{"formula": "amorphous SiO2 with 4.1 OH per nm²", "case": "reaction O-[C3H9Si]* + Hf(OiPr)4 → O-Hf(OiPr)3* + [C3H9Si]OiPr (Hf(OiPr)4 = tetraisopropoxohafnium) at a full inhibitor layer of (dimethylamino)trimethylsilane (bound by SiMe3(NMe2) + H* → SiC3H9* + C2H7N; 2.8 per nm²), less one molecule per cell,, 1.45 nm² cell", "xc": "rev-vdW-DF2//r²SCAN+rVV10", "remark": "not checked against measurements; one patch of a glass that a learned potential made; the slab has a lower form; the top may be a constrained point on the way into the layer", "TS energy relative to separated reactants [eV]": -0.08}
{"formula": "CH₃C(C)OH(a) → CH₂C(C)OH(a) + H(a) on the Cu(111) facet", "xc": "r²SCAN+rVV10//rev-vdW-DF2", "remark": "not checked against measurements", "reaction energy relative to isolated adsorbed species, without coadsorbate interactions [eV]": 1.03}
{"formula": "H-covered Si(100)-p(2×1) with all dimers doubly occupied (one H per dimer Si)", "case": "Cl atom (bonded to Si of the surface; one of 2 alike) of reacted Cl2 (split into 2 × Cl (on Si)), θ = 0.85 nm⁻²", "xc": "PBEsol ΔSCF on r²SCAN+rVV10 geometries", "remark": "other products may be lower", "Cl 2p3/2 core ionization energy (relative to the vacuum level of the surface with no adsorbate, calibrated using one experimental peak) [eV]": 203.86}
{"formula": "Ti substituting for Si at the coincidence interface of C54 TiSi2(001) with two sheets of graphene", "case": "one antisite atom per 0.59 nm², matched at 1:4 surface cells, rotated by 0.1°, graphene strained by -2.8% and -3.4%, with a the shortest axis and c the longest", "xc": "rev-vdW-DF2", "remark": "the same calculation in r2SCAN missed its lab check; an idealized interface, with no sites tried inside the graphene", "ΔW_sep per antisite (Rice–Wang), antisite on the TiSi₂ fracture surface, negative if embrittling [eV]": 0.00}
{"formula": "low-density amorphous InGaZnO₄ (5.53 g/cm³)", "case": "In atom (bonded to 6 O; to 5 O without the defect; 2.69 Å from the defect) at interstitial H (charge +1; as a hydroxyl; nearest metals Zn at 2.6 Å, In at 2.7 Å, In at 2.8 Å, Ga at 3.2 Å and Ga at 3.2 Å)", "xc": "HSE06 on r²SCAN geometries", "remark": "such values missed their lab check, which had only other elements; a learned potential made the glass; includes a lasting rearrangement of the glass", "¹¹⁵In nuclear quadrupole coupling constant (C_Q) [MHz]": -348}
{"formula": "the transition state of the gas-phase reaction Ru(dmpd)2 + Si(OH)4 → Ru(OSi(OH)3)(dmpd) + Hdmpd", "case": "singlet path; second reactant: a molecular model of a silanol, in a model with no Si-H; surface modeled: silica; Hdmpd: 2,4-dimethyl-1,3-pentadiene, dmpd: 2,4-dimethylpentadienyl", "xc": "ωB97X-D3(BJ)", "absolute value of the imaginary frequency [cm-1]": 1366, "q_Hirshfeld (first reactant fragment) [e]": 0.16}
{"formula": "180° domain wall on (010) in ferroelectric orthorhombic Pca2_1 HfO₂ with N substituted for O at the wall", "case": "tetragonal order parameter reversed, polar layers unshifted, local Pbca symmetry, defect charge -1, position (0.25, 0.25, 0.25) in the nonpolar reference cell, O site with CN = 4, one defect per 53 Å² of DW", "xc": "HSE06 on r²SCAN+rVV10 geometries", "remark": "not checked against measurements; uncorrected for its images' field, which can attract the wall", "trapping energy of the defect at the domain wall, positive if attractive [eV]": 0.016, "magnitude of the defect energy difference between the two domains [eV]": 0.000}
{"formula": "S substituting for Cu at the coincidence interface of Al-terminated θ-CuAl2(001) with O-terminated α-quartz SiO2(0001)", "case": "substitution at the most open Cu site, coverage one solute per 1.08 nm², 3 and 5 surface cells matched, relative rotation 15°, SiO₂ strained 3.5% and -0.4%", "xc": "DFT (r2SCAN)", "remark": "not checked against measurements; an idealized interface, with no sites tried inside the SiO2; the partner has distorted; the solute relaxes over 1 Å off that site", "impurity segregation energy with respect to a substitutional lattice site in bulk CuAl₂ (negative if bound) [eV]": -2.39}
{"formula": "GaN (space group P63mc) doped with 2.7×10²¹ cm⁻³ Ge (6.25% of the N sublattice)", "case": "neutral dopants arranged periodically, fixed undoped r2SCAN cell, without spin-orbit interaction", "xc": "HSE06 on r²SCAN geometries", "remark": "not checked against measurements", "band velocity relative to the undoped band's (corrected for the array's band folding, valence band, at the level that one hole per dopant would reach)": 0.96, "fraction of spectral weight preserved in the unfolded valence band at the energy that one hole per impurity atom would reach [%]": 56, "share of the band on Ge (valence band, at the level that one hole per dopant would reach) [%]": 0.2, "share of the band on the replaced atom before doping (valence band, at the level that one hole per dopant would reach) [%]": 4.8}
{"formula": "RhAl", "sg": "Pm-3m", "case": "free-standing 0.63 nm thick (110) film, 3 atomic layers, with 8 O atoms/nm² adsorbed in an ordered layer on the top face", "xc": "DFT (r2SCAN)", "relaxed interlayer spacing d_1,2 (layers numbered from the top) [Å]": 2.160, "relaxed interlayer spacing d_2,3 (layers numbered from the top) [Å]": 2.061}
{"formula": "amorphous Si₂N₂O functionalized with NH₂ at 1.7/nm², OH at 3.4/nm² and NH at 3.4/nm²", "case": "reaction O-H* + BCl3 → O-BCl2* + HCl, in-plane cell area 1.18 nm², pressure of the gas 10 Pa", "xc": "transition-state theory on r²SCAN+rVV10", "remark": "this method missed its lab check on sticking probabilities; a lower path may exist; a proton moves first, over the path's highest saddle; its edge-sharing tetrahedra may be unusually reactive; one patch of a glass that a learned potential made; the adsorbed by-product has given its proton to another atom; the slab has a lower form", "log10 of the backward rate constant (s⁻¹) at 250 °C": 10.2}
{"formula": "F out-diffusion at the Si-terminated C54-TiSi₂(111) surface", "case": "axes a < b < c, 1.5 F atoms/nm², from its most stable site up to 2.15 Å deep to that on the surface", "xc": "rev-vdW-DF2", "remark": "not checked against measurements; the clean surface is partly reconstructed", "overall activation energy (no ZPE) [eV]": 0.02, "shift in activation energy due to zero-point vibrations [eV]": -0.01, "pre-exponential factor at 300 °C [s⁻¹]": 5.1e+12}
{"formula": "interstitial O in non-crystalline In-Ga oxide of metal ratio In:Ga = 1:1", "case": "charge state -1, bond lengths O–Ga 1.88 and 2.01 Å, O–In 2.25 Å", "xc": "DFT (r2SCAN)", "remark": "a learned potential made the glass", "net charge on that O (Bader partitioning) [e]": -1.10}
{"formula": "gaseous FeF2(CO)2", "case": "name: dicarbonyldifluoroiron", "xc": "r²SCAN-D4//ωB97X-D3(BJ)", "remark": "not checked against measurements; a ground state's spin is unsure", "IE_ad [eV]": 9.01, "adiabatic electron affinity (EA_a) [eV]": 2.51, "vertical photodetachment energy of the anion [eV]": 2.88}
{"formula": "a-Al₂O₃ with a surface OH coverage of 7.2 per nm²", "case": "MoCl5 adsorbed on a full inhibitor layer of methanethiol (bound by MeSH + OH* → CH3S* + H2O; 4.5 per nm²), 1.11 nm² supercell", "xc": "transition-state theory on rev-vdW-DF2//r²SCAN+rVV10", "remark": "not checked against measurements; one patch of a glass that a learned potential made; the slab has a lower form; with estimated vibrations", "Arrhenius E_a for molecular desorption at 400 °C [eV]": 1.32, "log10 of the rate constant for non-dissociative desorption in s⁻¹ at 250 °C": 6.7, "log10 of the rate constant for non-dissociative desorption in s⁻¹ at 400 °C": 9.6, "log10 of the rate constant for non-dissociative desorption in s⁻¹ at 550 °C": 11.4}
{"formula": "ordered Hf₀.₅Zr₀.₅O₂", "sg": "Pc, No. 7", "case": "vacancy-W pair (Va_Hf–W_Hf), polar orthorhombic phase, Hf and Zr in alternate (001) planes, charge -2, atom: O with 2 Zr at 2.06 to 2.09 Å and 1 Hf at 2.12 Å, 2.3 Å from the defect", "xc": "HSE06 ΔSCF on r²SCAN geometries", "remark": "such values missed their lab check", "oxygen 1s core-electron binding energy minus its value at the same site in the defect-free lattice [eV]": -1.15, "O 1s binding energy minus its site-averaged value in the defect-free lattice [eV]": -0.92}
{"formula": "one iridium atom on free-standing graphene with a six-atom hole (one ring) whose 6 rim atoms each carry one fluorine atom", "case": "where the atom settles on the sheet", "xc": "r²SCAN+rVV10", "Bader charge on the Ir atom [e]": 0.16, "local magnetic moment on the Ir atom from Hirshfeld partitioning [μB]": 0.62, "spin moment of the whole cell (N↑ − N↓) [μB]": 1, "r_min(Ir–C) [Å]": 1.97}
{"formula": "Hf₀.₅Zr₀.₅O₂:Yb (Pca2₁, 6.25% cation-site substitution, 1.56% of O sites vacant for charge balance)", "case": "zero pressure, one Hf₁₅Zr₁₅Yb₂O₆₃ SQS", "xc": "r²SCAN+rVV10", "CN_eff(Yb)": 6.3, "mean bond distance of Yb to its bonded neighbours [Å]": 2.228, "CN_eff(Hf)": 6.7, "mean bond distance of Hf to its bonded neighbours [Å]": 2.131, "CN_eff(Zr)": 6.6, "mean bond distance of Zr to its bonded neighbours [Å]": 2.142}
{"formula": "wurtzite AlN with Sc on 45.8% of the cation sites", "case": "stress-free, one quasi-random Al26Sc22N48 cell, single domain", "xc": "DFT-PBEsol", "remark": "functionals disagree widely", "piezoelectric modulus e33 [C/m²]": 4.01}
{"formula": "free-standing (112) slab of tetragonal (P42/nmc) ZrO₂ with 8 cation layers", "case": "indices for (a, b, c) = (3.6, 3.6, 5.2) Å, 3 HCl(ads) per 37 Å² on each side", "xc": "r²SCAN+rVV10", "remark": "not checked against measurements; it may have no barrier to the lower form; only metastable", "mean surface M–(μ_3-OH) distance [Å]": 2.28, "Bader group charge averaged over surface OH species with 3-fold cation coordination [e]": -0.70, "mean H₂O–cation bond distance for surface H₂O with 1 cation neighbour [Å]": 2.23, "average Bader charge of surface H₂O bonded to 1 cation [e]": -0.01}
{"formula": "HfF4(100)", "case": "reaction Hf* + 4 F* + Sn(acac)2(g) → Hf vacancy + HfF3(acac)(g) + SnF(acac)(g) at a top Hf atom (originally bonded to 6 F), 1.52 nm² cell", "xc": "r²SCAN+rVV10", "remark": "this method missed its lab check on which materials etch", "energy of the overall reaction per atom removed [eV]": 3.12}
{"formula": "Ga,Sc-codoped t-ZrO₂ (P42/nmc) with 6.25% Ga and 6.25% Sc on the cation sublattice and 3.12% of O sites vacant for charge compensation", "case": "zero pressure, one Zr₂₈Ga₂Sc₂O₆₂ SQS", "xc": "r²SCAN+rVV10", "Z*(Ga), mean [e]": 3.26, "Z*(Zr), mean [e]": 5.37, "Z*(Sc), mean [e]": 3.95, "Z*(O), mean [e]": -2.66}
{"formula": "Cl substituting for Si at the (110) twin boundary in MnP-type NiSi", "case": "1.47 solute atoms per nm²", "xc": "DFT (r2SCAN)", "minimum Cl-Ni internuclear distance [Å]": 2.25, "minimum Cl-Si internuclear distance [Å]": 2.82, "Bader charge of the Cl solute [e]": -0.58, "GB expansion along the plane normal, referenced to the clean GB [Å]": 0.08}
{"formula": "gas-phase dissociation tBuF → CH3CFCH3 + CH3", "case": "parent molecule: tert-butyl fluoride", "xc": "ωB97M-V//ωB97X-D3(BJ)", "remark": "not checked against measurements", "0 K bond dissociation energy [eV]": 3.83}
{"formula": "the gas-phase dissociative ionization e⁻ + YMe2(OH) → YMe2⁺ + OH + 2 e⁻", "xc": "r²SCAN-D4//ωB97X-D3(BJ)", "remark": "not checked against measurements", "reaction threshold energy from thermochemistry at 0 K [eV]": 10.94}
{"formula": "polar orthorhombic (Pca21) Hf₀.₅Zr₀.₅O₂ with Ge on 6.25% of the cation sites", "case": "at zero stress, single quasirandom Hf₁₅Zr₁₅Ge₂O₆₄ supercell without domain walls, tensor axes: 1 long axis, 3 along P (P = 0 in fluorite)", "xc": "DFT (LDA)", "remark": "not checked against measurements; uncertain, as one strain is very soft", "piezoelectric strain coefficient d33 [pm/V]": -2.7, "piezoelectric strain coefficient d31 [pm/V]": -3.4, "piezoelectric strain coefficient d32 [pm/V]": -2.2, "piezoelectric strain coefficient d15 [pm/V]": -3.8, "piezoelectric strain coefficient d24 [pm/V]": 10.8}
{"formula": "α-PbO₂-like TiO₂ with 1 Ti → Sr and 1 O vacancy per 8-formula-unit cell", "case": "lowest in energy of the arrangements tried, cell shape and volume relaxed", "xc": "DFT (LDA)", "remark": "the same calculation in r2SCAN+rVV10 missed its lab check; the α-PbO2-type cell is probably only metastable; the α-PbO2-type cell is partly reconstructed; these methods wrongly put other TiO2 phases below rutile; the α-PbO2-type cell's phonons weren't tested", "ΔE vs. rutile [meV per formula unit]": -141.5}
{"formula": "N on O's site in amorphous In-Ga-Zn oxide (In:Ga:Zn = 1:1:4)", "case": "at an O site originally bonded to Ga at 1.84 Å, Ga at 1.88 Å, Zn at 2.02 Å, Zn at 2.25 Å, Fermi level at the conduction band minimum, against ½N2 and ½O2", "xc": "hybrid DFT (HSE06)", "remark": "a learned potential made the glass; not checked against measurements, and a related check on crystals missed; one site in one model; includes a lasting rearrangement of the glass", "E_form, charge state -1 [eV]": 3.65}
{"formula": "the aqueous cleavage of the Si-O bond of Si(OSiH3)2(CH3)-OSiH3 (a cluster model of a low-k organosilicate) by HF2⁻ with NH4⁺", "case": "3 further explicit waters, etchant at 1 mol/L, its parts already together, associative path", "xc": "ωB97M-V/SMD//B3LYP-D4", "remark": "this method missed its lab check; the change with temperature is unreliable", "effective activation Gibbs energy at 80 °C (maximum rise above the lowest preceding minimum, reactants included) [kJ/mol]": 76.3, "common logarithm of the transition-state theory (TST) rate per bond per second with 1 molar pre-associated etchant at 80 °C": 1.6}
{"formula": "wurtzite ZnO with Si on 2.08% of the cation sites and compensating vacancies on 2.08% of the cation sites", "case": "stress-free, one quasi-random Zn46SiO48 cell, single domain", "xc": "DFT-PBEsol", "remark": "the same calculation in r2SCAN+rVV10 missed its lab check", "piezoelectric strain coefficient d33 [pm/V]": 12.0, "piezoelectric strain coefficient d31 [pm/V]": -6.1, "piezoelectric strain coefficient d15 [pm/V]": -13.7, "substrate-clamped piezoelectric response d33,f along c [pm/V]": 5.97}
{"formula": "Cp adsorbed on Sc/Si-terminated ScSi(010) (axes c < a < b)", "xc": "r²SCAN+rVV10//rev-vdW-DF2", "remark": "the same calculation in rev-vdW-DF2 missed its lab check", "reaction energy of formation from gaseous CH₄ and gaseous H₂ [eV]": 4.65}
{"formula": "β-Si₃N₄(0001) with 6.0 NH₂/nm² and 6.0 NH/nm²", "case": "band of the scissor of NH2 bonded to two Si (one mode per cell) at the reacting site before the step N-MoF5* + NH3 → N-MoF4(NH2)* + HF (earlier: MoF6 binds at N-H and loses F as HF; one surface proton had also moved), cell area 1.5 nm²", "xc": "r²SCAN+rVV10", "remark": "such values missed their lab check in r2SCAN+rVV10", "ω_harm [cm-1]": 1585, "harmonic wavenumber with deuterium substituted for hydrogen [cm-1]": 1152}